Calculated properties

| Formula | Theory | Result |
|---|---|---|
| insertion reaction AlCl + H3Si–Cl → H3Si–AlCl–Cl | CCSD(T) at the basis limit | binding energy of the complex 11.74 kJ/mol; insertion barrier 73.33 kJ/mol; reaction energy -135.54 kJ/mol |
| Ga_Si defect coordinated to 4 Ti and 2 Si at site 3 in plane 1 of Si/a-Ti0.50Si0.50 junction sample 6 | HSE06 with spin–orbit coupling | segregation energy from the bulk -1.17 eV; shift of the electron barrier 0.064 eV |
| Σ27(115) grain boundary in Rh with P at interstitial site 1 | r2SCAN (VASP, on a learned potential's structure, cutoff ev: 450, mesh ang: 32, semicore: True) | segregation energy per defect -1.75 eV; boundary energy -0.0700 J/m² |
| a (10-14) grain boundary in Ru, second form, with C in hole 1 | r2SCAN (VASP, on a learned potential's structure, cutoff ev: 450, mesh ang: 32, semicore: True) | segregation energy per defect -1.71 eV |